First-principles data

According to r2SCAN+rVV10, Nb₂PdS₆ [No. 12] has a volume of 19 Å³/atom.
According to DFT-r2SCAN, BaSrCa4Ru8Si8 [P4/mmm] has a formation energy of -0.7 eV/atom.
According to DFT-r2SCAN, MgRh₂Pb₂ [No. 164] has a magnetic moment of 0.0 μB/atom.
According to DFT-r2SCAN, Sr2BeMnO5 [Imma] has a magnetic moment of 0.0 μB/atom.
According to DFT-r2SCAN, the (0001) facet of TaAsS₂ [No. 164] has a work function of 6.0 eV.
According to DFT-r2SCAN, the neutral Si vacancy (VSi) in Ge₇Si₂₅ [No. 1] has a change of the net moment by a vacancy of 0.03 μB.
At the band alignment (HSE06, as a correction to r2SCAN+rVV10) level, the (0001) facet of silver niobium oxide [No. 148] (against: water) shows a margin for making hydrogen at pH 7 by HSE06 of 1.65 eV, a margin for making oxygen at pH 7 by HSE06 of 0.98 eV and a limiting margin for splitting neutral water by HSE06 at the most stable face of 0.98 eV.
At the DFT-r2SCAN level, VNiPt [No. 44] (spin polarisation off) shows a density of 13.15 g/cm³, a cohesive energy of 5.45 eV/atom and a states at Fermi level of 0.772 per eV per atom.